Calculated properties

## NdOI [No. 129]
rVV10 results
cell volume per atom: 25.4 Å³ per atom

## Ba<sub>2</sub>SnGeO<sub>6</sub> [No. 123]
DFT (r2SCAN) results
cell volume per atom: 13.1 Å³ per atom